Calculated properties

SnCdK2S4 [I-42m, No. 121], at p = 1.5 GPa | GGA-PBEsol | ε_s 9.0
TiNa2F6 [P-31m, No. 162] | r²SCAN | ε_s 6.0
Ga2LiNaS4 [I-4, No. 82] | r²SCAN | ε_s 7.5
Ca2SSe [R-3m, No. 166], under biaxial strain of -1.5% in the (0001) plane | GGA-PBEsol | ε_s 11.6
VLuYAsO8 [I-4m2, No. 119] | r²SCAN | ε_s 10.4
AlGa3PAs3 [Pmm2, No. 25] | GGA-PBEsol (remark: doubtful) | ε_s 13.9
SnMgNa2Se4 [I-4, No. 82] | GGA-PBEsol | ε_s 9.0
Ga3Sr3Ge2SbO14 [P321, No. 150], +3% (0001) biaxial strain, out-of-plane dimension fixed | GGA-PBEsol | ε_s 17.4
Ni3Ti2ZrSi3 [P3m1, No. 156], under biaxial strain of +1.5% in the (0001) plane | GGA-PBEsol (remark: doubtful) | ε_s 27.6
NbKS2 [P-6m2, No. 187] | GGA-PBEsol | ε_s 11.9
CaHOAt [C2/m, No. 12] | GGA-PBEsol | ε_s 9.1
CdZnSSe [Cm] | r²SCAN | ε_s 9.5
3R beta-CuCNS [R3m, No. 160], +2% axial strain in the [11-20] direction | GGA-PBEsol | ε_s 5.7
YLu3S8 [P1] | GGA-PBEsol | ε_s 12.2
Zn2CdTe3 [Cc, No. 9], +1.5% (001) biaxial strain, out-of-plane dimension fixed | GGA-PBEsol (remark: doubtful) | ε_s 12.3
Ag2PAsO6 [P-1, No. 2] | r²SCAN | ε_s 15.1